| Compound | Symmetry | System | Functional | Formation energy [eV/atom] |
|---|---|---|---|---|
| La3O2Sn | I4/mmm | - | r²SCAN | -2.40 |
| InN3Zr4 | P63/mmc | - | r²SCAN | -1.59 |
| GeSrZn | P63/mmc | - | r²SCAN | -0.63 |
| Al4O7Sr | C2/c | - | r²SCAN | -3.32 |
| Mn16Si15O45(CO3) | P1 | - | r2SCAN+U | -2.63 |
| orthorhombic BiCrO3 | - | - | HSE06 | -1.69 |
| O11Sr2Ta8 | I4/mmm | - | r²SCAN | -2.50 |
| O8Sr3V2 | R-3 | - | r²SCAN | -3.13 |
| O5Sc2Ti | Cmc21 | - | r²SCAN | -3.66 |
| 1T'-TaTe2 | C2/m | - | r2SCAN+D4 | -0.43 |
| NiAs-type IrSb | - | - | r²SCAN | -0.23 |
| ordered Hg0.75Zn0.25S | P-43m | - | r2SCAN+rVV10 | -0.39 |
| Al4Ge2NiSc2 | I4/mmm | - | r2SCAN+rVV10 | -0.63 |
| 211 MAX phase AlCTi2 | - | - | r²SCAN | -0.79 |
| GdHfRh2 | P4/mmm | - | r²SCAN | -0.86 |
| CuIn3Se5 | P1 | - | r2SCANh | -0.68 |
| antiperovskite Ca3GeN | - | - | r²SCAN | -0.87 |
| Sc16Co24Ir7As | C2/m | - | r²SCAN | -0.49 |
| CdGeIn2N4 | Pmn21 | - | r2SCAN+rVV10 | -0.16 |
| O8Ta2Zn3 | C2/c | - | r2SCAN+rVV10 | -2.47 |
| Bi4InS2Se5 | C2/m | - | r2SCAN+rVV10 | -0.43 |
| C4CaN6 | Pnnm | - | r2SCAN+rVV10 | -0.10 |
| Hf35Ir | P-6m2 | no spin | r²SCAN | -0.01 |
| ordered AgGa0.875Al0.125O2 | C2/m | - | r2SCANh | -1.52 |
| BaHf4N6 | P21/m | - | r²SCAN | -1.82 |
| CoPb23Sn8Te32 | Cm | - | r2SCAN+rVV10 | -0.40 |
| Cu16H | Im-3m | no spin | r²SCAN | 0.03 |
| Ba2CdAs2 | Cmc21 | - | r²SCAN | -1.16 |
| NiPtSi | Pnma | - | r²SCAN | -0.55 |
| LiTi16Fe15 | Fm-3m | - | r²SCAN | -0.19 |
| Al3F19Sr5 | I4/m | - | r²SCAN | -4.08 |
| As2BaNi2O8 | R-3 | - | r2SCAN+U | -1.84 |